compound; symmetry; case; theory; surface energy σ [J/m^2]
(113)-oriented LiSr2Ga7 surface; No. 115; -; r²SCAN; 0.8
(0001)-oriented SrGeTeO6 surface; No. 149; -; r²SCAN; 1.1
Nb2W3Mo4; I4/mmm; (118) surface; r²SCAN; 3.4
RbBi4Se7; C2/m; (001) surface; r²SCAN; 0.3
(22-1)-oriented WTe16Se7O56 surface; No. 8; -; r²SCAN+rVV10; 0.5
(012)-oriented Ho2TeSe2 surface; No. 70; -; r²SCAN+rVV10; 0.7
(041)-oriented Ca2Cu3O5 surface; No. 65; -; r²SCAN+rVV10; 1.2
(111)-oriented CeIn2Bi surface; No. 123; -; r²SCAN; 0.6